Computed values

scalar-relativistic PBE0 gives an isolated neutral Kr–Lu atom pair (lowest electronic state found, head-on collision, by centre-of-mass energy) (remark: not checked against measurements) a distance of closest approach r_0 at E = 1 eV of 2.520 Å, a distance of closest approach r_0 at E = 3 eV of 2.174 Å, a distance of closest approach r_0 at E = 10 eV of 1.819 Å, a distance of closest approach r_0 at E = 30 eV of 1.508 Å, a distance of closest approach r_0 at E = 100 eV of 1.186 Å and a distance of closest approach r_0 at E = 300 eV of 0.922 Å.